Crystal; Symmetry; Case; Functional; Remark; Result
ordered Mg0.4Cd0.4Zn0.2Te; I-4m2; neutral zinc vacancy defect, 50-atom supercell, elemental reference states; vdW-DF-C09; doubtful: it includes the strain energy of another functional's geometry; formation energy E_f 2.64 eV
Al6CuNi2Rh3; C2/m; -; PBEsol; -; "electronic density of states near the Fermi level (within about 0.4 eV) 0.448 states/eV per atom; polycrystalline shear modulus in the Voigt-Reuss-Hill approximation 64.69 GPa; modulus of elasticity (Hill average) 173.7 GPa; Poisson's ratio from the Hill-averaged bulk and shear moduli 0.342; longitudinal wave speed cL in a polycrystal 6.174 km/s; transverse sound velocity vt of the polycrystalline aggregate 3.022 km/s"